crystal  space group  system  method  result
monoclinic Ti₂HfMg₃N₆  C2/m, No. 12  (010) face, 4.6 Å film  HSE  calculated energy gap 1.16 eV
orthorhombic Ni₂ZrMg  Amm2, No. 38  (010) face, 10.1 Å film  TASK  WF 3.34 eV